First-principles data

CuAu-ordered AlGaAs2, substitutional Nb impurity at the Ga site (NbGa), chemically ordered alloy
functional: DD-RSH-CAM
ZPL of the conduction-band-to-defect transition (initial charge state +1): 1.51 eV
Franck–Condon shift for electron capture at charge +1: 0.14 eV
average phonon energy for electron capture in charge state +1: 34 meV
lower bound on the electron–phonon coupling strength (Huang–Rhys S) for electron capture at defect charge +1: 4.1
classical barrier for nonradiative electron capture in the +1 charge state: 3.36 eV
Eem (radiative e⁻ capture, initial charge +1): 1.37 eV

monoclinic Al7BN8 (space group Cm, #8), substitutional Cr impurity at the Al site (CrAl), ordered compound, not a random alloy, Wyckoff site 4b, 4 × N at d_avg = 1.90 Å
functional: r2SCAN with HSE06 band edges
remark: this method missed its lab check on levels
E_ZPL (hole capture, initial charge 0): 2.80 eV
Franck–Condon shift for hole capture at charge 0: 1.08 eV
average phonon energy ⟨ħω⟩ for hole trapping at a defect of charge 0: 67 meV
lower-bound estimate of the Huang–Rhys parameter S for hole trapping in charge state 0: 16.2
classical nonradiative hole-trapping barrier (defect charge 0 before capture): 0.68 eV
emission linewidth at 300 K for hole capture by the 0 charge state: 0.68 eV

cubic perovskite strontium titanium trioxide, Ag interstitial (Ag_i)
functional: DD-RSH-CAM
remark: a lower state may be missing; this method missed its lab check on levels
ZPL of the conduction-band-to-defect transition (initial charge state +2): 2.16 eV
Franck–Condon shift for electron capture at charge +2: 1.33 eV
average phonon energy for electron capture in charge state +2: 75 meV
lower bound on the electron–phonon coupling strength (Huang–Rhys S) for electron capture at defect charge +2: 17.8
classical barrier for nonradiative electron capture in the +2 charge state: 0.13 eV
Eem (radiative e⁻ capture, initial charge +2): 0.83 eV

tetragonal zirconium(IV) silicate (space group I4_1/amd, #141), substitutional Pb impurity at the Si site (PbSi)
functional: r2SCAN with HSE06 band edges
remark: a charge may not be stable
E_ZPL (hole capture, initial charge -1): 3.97 eV
Franck–Condon shift for hole capture at charge -1: 1.23 eV
average phonon energy ⟨ħω⟩ for hole trapping at a defect of charge -1: 63 meV
lower-bound estimate of the Huang–Rhys parameter S for hole trapping in charge state -1: 19.6
classical nonradiative hole-trapping barrier (defect charge -1 before capture): 1.53 eV
emission linewidth at 300 K for hole capture by the -1 charge state: 0.71 eV

rock-salt PbSe (space group Fm-3m), Fe on Pb's site
functional: r2SCAN+rVV10 with HSE06 band edges
remark: this method missed its lab check on levels
ZPL of the conduction-band-to-defect transition (initial charge state +1): 0.53 eV
Franck–Condon shift for electron capture at charge +1: 0.22 eV
average phonon energy for electron capture in charge state +1: 16 meV
lower bound on the electron–phonon coupling strength (Huang–Rhys S) for electron capture at defect charge +1: 14.1
classical barrier for nonradiative electron capture in the +1 charge state: 0.11 eV
emission FWHM at 300 K for electron capture in charge state +1: 0.25 eV

sphalerite-type cadmium(II) telluride, substitutional Mo impurity at the Cd site (MoCd)
functional: hybrid DFT (HSE06)
E_ZPL (hole capture, initial charge 0): 0.91 eV
Franck–Condon shift for hole capture at charge 0: 0.27 eV
average phonon energy ⟨ħω⟩ for hole trapping at a defect of charge 0: 15 meV
lower-bound estimate of the Huang–Rhys parameter S for hole trapping in charge state 0: 18.2
classical nonradiative hole-trapping barrier (defect charge 0 before capture): 0.39 eV
vertical emission energy for radiative hole capture by the 0 state: 0.64 eV

B-diniobium pentoxide (space group C2/c, #15), substitutional Cd impurity at the Nb site (CdNb)
functional: DD-RSH-CAM
ZPL of the conduction-band-to-defect transition (initial charge state -2): 2.62 eV
Franck–Condon shift for electron capture at charge -2: 2.08 eV
average phonon energy for electron capture in charge state -2: 55 meV
lower bound on the electron–phonon coupling strength (Huang–Rhys S) for electron capture at defect charge -2: 37.7
classical barrier for nonradiative electron capture in the -2 charge state: 0.04 eV

α-quartz germanium(IV) oxide (space group P3_121, #152), substitutional Au impurity at the Ge site (AuGe)
functional: r2SCAN with HSE06 band edges
ZPL of the conduction-band-to-defect transition (initial charge state 0): 2.89 eV
Franck–Condon shift for electron capture at charge 0: 0.74 eV
average phonon energy for electron capture in charge state 0: 73 meV
lower bound on the electron–phonon coupling strength (Huang–Rhys S) for electron capture at defect charge 0: 10.2
classical barrier for nonradiative electron capture in the 0 charge state: 1.57 eV
emission FWHM at 300 K for electron capture in charge state 0: 0.58 eV

Pb2ZrTiO6 (space group R3m), Ir on Pb's site, on the 3a site with 9 O neighbours at a mean 2.77 Å
functional: DD-RSH-CAM
remark: a lower state may be missing
ZPL of the conduction-band-to-defect transition (initial charge state 0): 2.22 eV
Franck–Condon shift for electron capture at charge 0: 0.97 eV
average phonon energy for electron capture in charge state 0: 62 meV
lower bound on the electron–phonon coupling strength (Huang–Rhys S) for electron capture at defect charge 0: 15.5
classical barrier for nonradiative electron capture in the 0 charge state: 0.40 eV
Eem (radiative e⁻ capture, initial charge 0): 1.25 eV

MgZnO2 (space group Pmc21), interstitial P, an ordered alloy
functional: r2SCAN with HSE06 band edges
remark: a lower state may be missing
E_ZPL (hole capture, initial charge +1): 2.40 eV
Franck–Condon shift for hole capture at charge +1: 1.19 eV
emission linewidth at 300 K for hole capture by the +1 charge state: 0.70 eV

sphalerite (zinc monosulfide), Ni interstitial (Ni_i)
functional: hybrid DFT (HSE06)
remark: a lower state may be missing; this method missed its lab check on levels
E_ZPL (hole capture, initial charge 0): 2.27 eV
Franck–Condon shift for hole capture at charge 0: 0.49 eV
average phonon energy ⟨ħω⟩ for hole trapping at a defect of charge 0: 23 meV
lower-bound estimate of the Huang–Rhys parameter S for hole trapping in charge state 0: 21.6
classical nonradiative hole-trapping barrier (defect charge 0 before capture): 1.62 eV
vertical emission energy for radiative hole capture by the 0 state: 1.78 eV

monoclinic Al7ScN8 (space group Cm, #8), substitutional Mn impurity at the Sc site (MnSc), chemically ordered alloy
functional: DD-RSH-CAM
remark: this method missed its lab check on levels
ZPL of the conduction-band-to-defect transition (initial charge state 0): 3.45 eV
Franck–Condon shift for electron capture at charge 0: 0.91 eV
average phonon energy for electron capture in charge state 0: 88 meV
lower bound on the electron–phonon coupling strength (Huang–Rhys S) for electron capture at defect charge 0: 10.3
classical barrier for nonradiative electron capture in the 0 charge state: 1.77 eV
Eem (radiative e⁻ capture, initial charge 0): 2.54 eV

cubic Al3InP4 (space group P-43m, #215), substitutional Ca impurity at the Al site (CaAl), chemically ordered alloy
functional: hybrid DFT (HSE06)
remark: not converged with the cell's size; not checked against measurements
ZPL of the conduction-band-to-defect transition (initial charge state 0): 2.05 eV
Franck–Condon shift for electron capture at charge 0: 0.27 eV
average phonon energy for electron capture in charge state 0: 33 meV
lower bound on the electron–phonon coupling strength (Huang–Rhys S) for electron capture at defect charge 0: 8.1
classical barrier for nonradiative electron capture in the 0 charge state: 2.93 eV
Eem (radiative e⁻ capture, initial charge 0): 1.78 eV

rhombohedral barium metatitanate, Ta interstitial (Ta_i)
functional: r2SCAN with HSE06 band edges
remark: a lower state may be missing; an unsure finite-size correction; the guest may have taken a host atom's site
ZPL of the conduction-band-to-defect transition (initial charge state +5): 2.31 eV

cubic Zn4SeS3 (space group P-43m, #215), substitutional Ge impurity at the Se site (GeSe), chemically ordered alloy
functional: r2SCAN with HSE06 band edges
E_ZPL (hole capture, initial charge -1): 1.71 eV
Franck–Condon shift for hole capture at charge -1: 0.41 eV
average phonon energy ⟨ħω⟩ for hole trapping at a defect of charge -1: 24 meV
lower-bound estimate of the Huang–Rhys parameter S for hole trapping in charge state -1: 17.2
classical nonradiative hole-trapping barrier (defect charge -1 before capture): 1.04 eV
emission linewidth at 300 K for hole capture by the -1 charge state: 0.35 eV